* a free-standing (101) film of 4 cation layers cut from anatase (I41/amd) TiO2, 2×1 cell, with 4 HF taken up on each face per 39 Å² cell: r2SCAN+rVV10 (remark: not checked against measurements; these methods wrongly put other TiO2 phases below rutile) energy relative to the bulk rutile (P42/mnm) phase and free HF at 0 K -317.0 meV per cation, energy of the crystal that it was cut from relative to the bulk rutile (P42/mnm) phase -4.3 meV per cation
* reaction of the SiGe oxide model cluster GeF3-OSiH3 with HF and H3O⁺ in water that breaks the Ge–O bond, 3 additional explicit water molecules, 1 M preassociated etchant, alternative associative pathway, not the lowest path found: ωB97M-V/C-PCM//B3LYP-D4 (remark: this method missed its lab check; rough, as a constrained structure stands in for a saddle; the vibrations don't confirm a saddle) Gibbs energy barrier at 25 °C (largest rise from the reactants or any minimum reached first) 54.8 kJ/mol
* O vacancy with added NH near the a-SiO2/a-InGaZnO4 interface, 6.4 Å from interface 1 on the amorphous InGaZnO4 side: HSE06 (remark: one site in one model; the passivant doesn't stay bonded at the defect) net spin moment (charge state +3) 1 μB, largest Hirshfeld spin of one atom, on N (charge state +3) 0.61 μB
* decomposition of surface-bound CH to surface-bound carbon and hydrogen atoms on aluminum/nickel-terminated NiAl(110): harmonic transition-state theory on rev-vdW-DF2 (remark: this method missed its lab check on barriers) log10 of the forward rate constant in s⁻¹ (200 °C) 2.3, log10 of the forward rate constant in s⁻¹ (300 °C) 4.2, log10 of the forward rate constant in s⁻¹ (400 °C) 5.6, log10 of the backward rate constant in s⁻¹ (300 °C, per site at unit coverages) 5.8